Calculated properties

harmonic transition-state theory on RPBE//rev-vdW-DF2 gives MoOI2* → MoOI* + I* on the Si-terminated (10-11) surface of hexagonal MoSi2 (remark: the surface itself rearranges; the barrier may be too low, as DFT didn't follow the whole path) a log10 of the reverse reaction rate per site in s⁻¹ at unit coverages and 300 °C of 8.1.
harmonic transition-state theory on RPBE//rev-vdW-DF2 gives the AlH3Cl* + TaCl4* → TaHCl4* + AlH2Cl* step on the (110) surface of Al3Ta with Al termination (remark: a lower path, on which other bonds change too, may exist) a log10 of the reverse reaction rate per site in s⁻¹ at unit coverages and 300 °C of 4.4.
harmonic transition-state theory on RPBE//rev-vdW-DF2 predicts that the reaction SiF3CH3* → CH3* + SiF3* on Ir(111) (remark: a much lower path may exist; DFT didn't follow the whole path) has a log10 of the reverse reaction rate per site in s⁻¹ at unit coverages and 300 °C of -6.1 and a log10 of the probability of reaction per surface impingement from the gas at 300 °C of -20.6.
harmonic transition-state theory on RPBE//rev-vdW-DF2 predicts that the reaction C2H4* → 2 CH2* on Al-terminated γ-TiAl(110) has a log10 of the reverse reaction rate per site in s⁻¹ at unit coverages and 300 °C of -3.5 and a log10 of the probability of reaction per surface impingement from the gas at 300 °C of -16.0.